First-principles data

DFT (r2SCAN) gives a (10-10)-oriented surface of Zr6PdSe2 (space group P-62m, No. 189) (12.9 Å film) a mean distance to the closest neighbouring atom of 2.761 Å, a slab thickness d between the centres of the outermost atoms of 11.33 Å and a minimum interatomic distance of 2.623 Å.
hybrid DFT (HSE06) gives Y substituting for U in URu2Si2 (space group C2/m) (1 in 6) a density of states within about 0.4 eV of the Fermi energy of 0.363 states/eV per atom, a spin polarisation near the Fermi level of 3.01 %, a total spin magnetic moment of the cell of 2.57 Bohr magnetons and a largest local magnetic moment (spin contribution) of 2.077 Bohr magnetons.